Simulation summary

Ti$_{10}$Ga$_{6}$C (space group No. 162) was studied in DFT-PBEsol, where its K$_{0}$ equals 133 GPa.
Within SevenNet-l3i5 (machine-learned potential), Ca$_{5}$MgTeS$_{5}$ (space group No. 8) is found to have a K$_{0}$ of 44 GPa.
CrPd$_{2}$Ag (space group No. 123) was studied in PET-OMat-S (machine-learned potential), where its K$_{0}$ equals 125 GPa.
Within SevenNet-l3i5 (machine-learned potential), IrPdCo$_{2}$Si$_{2}$ (space group No. 99) is found to have a K$_{0}$ of 236 GPa.
Sc$_{2}$IrNi$_{2}$Pt (space group No. 12) was studied in PET-OMat-S (machine-learned potential), where its K$_{0}$ equals 167 GPa.
Within DFT-PBEsol, MnCu$_{4}$S$_{5}$ (space group No. 82) is found to have a K$_{0}$ of 96 GPa.
Ta$_{4}$Nb$_{5}$ (space group No. 164) was studied in PET-OMat-S (machine-learned potential), where its K$_{0}$ equals 175 GPa.
Y$_{3}$Rh$_{2}$ZnAu$_{2}$ (space group No. 40) was studied in PET-OMAD-S (machine-learned potential), where its K$_{0}$ equals 102 GPa.
Within DFT-PBEsol, InAl$_{3}$P$_{2}$Sb$_{2}$ (space group No. 156) is found to have a K$_{0}$ of 62 GPa.
Within DFT (r2SCAN), TaNb2Ge6 (space group C222) is found to have a K$_{0}$ of 158 GPa.
K2ThAu2Te4 (space group C2/m) was studied in PET-OMat-S (machine-learned potential), where its K$_{0}$ equals 16 GPa.
Within MACE-MPA-0 (machine-learned potential), BaLaNO (space group No. 160) (remark: doubtful: the cell is unstable against strain in DFT) is found to have a K$_{0}$ of 85 GPa.
Within MACE-MPA-0 (machine-learned potential), Pd$_{2}$Cu$_{7}$ (space group No. 162) is found to have a K$_{0}$ of 144 GPa.
Within MACE-MPA-0 (machine-learned potential), FeNiGa6 (space group Pmn21) is found to have a K$_{0}$ of 87 GPa.
Cd$_{3}$Zn$_{2}$Se$_{5}$ (space group No. 8) was studied in hybrid DFT (HSE06), where its K$_{0}$ equals 54 GPa.
Within MACE-MPA-0 (machine-learned potential), Mg$_{4}$RhNi (space group No. 97) is found to have a K$_{0}$ of 58 GPa.